{"formula": "Sc5SnBi4", "sg": "I4/m", "xc": "r²SCAN+rVV10", "average Bader charge of Sc [e]": 1.53, "average Bader charge of Sn [e]": -1.65, "average Bader charge of Bi [e]": -1.50}
{"formula": "LiBaEuO3", "sg": "Cmcm, No. 63", "xc": "r²SCAN", "average Bader charge of Li [e]": 0.87, "average Bader charge of Ba [e]": 1.53, "average Bader charge of Eu [e]": 1.96, "average Bader charge of O [e]": -1.45}
{"formula": "X1-Ho2SiO5", "xc": "r²SCAN", "average Bader charge of Ho [e]": 2.24, "average Bader charge of Si [e]": 3.31, "average Bader charge of O [e]": -1.56}
{"formula": "Lu3HgN", "sg": "Pm-3m", "xc": "r²SCAN", "average Bader charge of Lu [e]": 1.56, "average Bader charge of Hg [e]": -2.63, "average Bader charge of N [e]": -2.04}
{"formula": "Ni3PoO6", "sg": "R3, No. 146", "xc": "r²SCAN+U", "average Bader charge of Ni [e]": 1.36, "average Bader charge of Po [e]": 2.87, "average Bader charge of O [e]": -1.16}
{"formula": "Sc4IrZn2Al", "sg": "R-3m, No. 166", "xc": "r²SCAN", "average Bader charge of Sc [e]": 1.48, "average Bader charge of Ir [e]": -2.61, "average Bader charge of Zn [e]": -1.04, "average Bader charge of Al [e]": -1.22}
{"formula": "Rb2CeSnSe4", "sg": "P2/m, No. 10", "xc": "r²SCAN+rVV10", "average Bader charge of Rb [e]": 0.79, "average Bader charge of Ce [e]": 1.84, "average Bader charge of Sn [e]": 0.99, "average Bader charge of Se [e]": -1.10}
{"formula": "Rb3Tl2AgCl6", "sg": "C2/m, No. 12", "xc": "r²SCAN+rVV10", "average Bader charge of Rb [e]": 0.85, "average Bader charge of Tl [e]": 0.71, "average Bader charge of Ag [e]": 0.63, "average Bader charge of Cl [e]": -0.77}